Simulation summary

With PET-OMat-S (machine-learned potential), we obtain for Co7K4O16 in P2_1, no. 4 a V/N of 12.9 Å3/atom.

Calculations on AgAs2Rb5 in R-3m, no. 166 with PET-OMat-S+D3(BJ) (machine-learned potential) yield an elastic stiffness constant C44 of 4.31 GPa, a Poisson's ratio (Hill) of 0.311, a longitudinal wave speed c_L in a polycrystal of 2.558 km/s, a transverse sound velocity v_t of the polycrystalline aggregate of 1.339 km/s and a Debye temperature from elastic wave velocities of 135.7 K.

Calculations on FeNi2Pt2Si2 in C2/m, no. 12 (up-up-down spin configuration) with PBEsol (remark: doubtful) yield an energy relative to the FM-initialized state of 17.69 meV per Fe atom.

Calculations on Ta8Zn in I4/mmm, no. 139 with PET-OMAD-S (machine-learned potential) yield a V/N of 17.3 Å3/atom.